First-principles data

We ran DFT-PBEsol on a Se dopant on a Br site in Cs2LiIrBr6 [No. 164] (1 of 18 replaced) and found that its ΔE_sub is 1.82 eV.